DFT results

Task: estimate the r2SCAN result for an In atom (bonded to 6 O; 2.85 Å from the defect) at interstitial H (charge -1; as a hydroxyl; nearest metals Ga at 2.4 Å, Ga at 2.5 Å, Zn at 2.5 Å, Zn at 2.7 Å and In at 2.9 Å) in reduced-density amorphous InGaZnO4 (ρ = 5.53 g cm⁻³) (remark: not checked against measurements; a learned potential made the glass; metals trap two of the electrons, and in HSE06 such forms are almost never as stable as charge +1; includes a lasting rearrangement of the glass; without the cell's charged background, about 0.2 eV higher per unit of positive charge; with the core hole its sign may differ).
Answer: initial-state In 1s binding-energy shift (relative to its element's mean in the defect-free film) -0.50 eV and initial-state In 1s binding-energy shift (relative to the same atom without the defect) 0.19 eV